Computed values

r2SCAN run on rhombohedral AlB6P7 (R3) finished: formation energy = -0.4 eV per atom
r2SCAN run on monoclinic VMoB2 (Cm) finished: formation energy = -0.7 eV per atom
PBEsol run on Ni2In (Cmcm) finished: formation energy = -0.1 eV per atom
OFR2 run on monoclinic BaZnGa2Ge (C2) (remark: doubtful: it includes the strain energy of another functional's geometry) finished: formation energy = -0.4 eV per atom
BEEF-vdW run on hexagonal Co3Pt (P-6m2) finished: formation energy = 0.0 eV per atom
WC run on hexagonal Ti4InN3 (P63/mmc) (remark: doubtful: it includes the strain energy of another functional's geometry) finished: formation energy = -1.6 eV per atom
PBEsol run on trigonal CrTiSiC3 (P3m1) finished: formation energy = 0.1 eV per atom
MACE-MPA-0 (machine-learned potential) run on Sc4Co2NiZn (R-3m) finished: formation energy = -0.4 eV per atom
HSE06 run on orthorhombic BaIn2 (Imma) finished: formation energy = -0.6 eV per atom
HSE06 run on BaCuZn2 (R3m) (remark: doubtful: it includes the strain energy of another functional's geometry) finished: formation energy = -0.2 eV per atom
rMS-RPBEl run on Ba2Y2Si2O (I4/mmm) finished: formation energy = -1.3 eV per atom
r2SCAN run on Ba2SrRuSe6 (R-3) (remark: doubtful: it includes the strain energy of another functional's geometry) finished: formation energy = -1.2 eV per atom